DFT results

With DD-RSH-CAM, we obtain for an interstitial cobalt atom in ordered GeSe0.75S0.25 (space group P-1, triclinic) (chemically ordered alloy) (remark: this charge state isn't settled) a d_min(Co–S), q = +2 of 2.36 Å, a d_min(Co–S), q = +1 of 2.31 Å, a d_min(Co–S), q = 0 of 2.35 Å and a d_min(Co–S), q = -1 of 2.33 Å.